First-principles data

[DFT-HSE06] Ti2Nb4C3 in P-3m1: calculated band gap = 0.00 eV
[DFT-r2SCAN] tetragonal magnesium indium selenide (MgIn2Se4) in I-42m, No. 121: calculated band gap = 1.54 eV